{"compound": "Ga4TeSe2S", "space_group": "#156", "method": "PBE+D3(BJ)", "volume [Å³ per atom]": 24.9}
{"compound": "NbCo2Ni", "space_group": "P4/mmm", "method": "SevenNet-0 (machine-learned potential)", "volume [Å³ per atom]": 12.3}